## zinc-blende gallium(III) arsenide, gallium-on-arsenic antisite paired with a gallium-on-arsenic antisite (Ga_As–Ga_As), charge -1, spin 1/2, about C1 symmetry, nucleus: As with 4 Ga at 2.44 to 2.47 Å, 3.93 Å from the atom with the most spin
r2SCAN on HSE06 geometries results
remark: sensitive to the k-mesh
⁷⁵As NQCC: -39.7 MHz
net spin within the atom's Voronoi cell: 0.067 electrons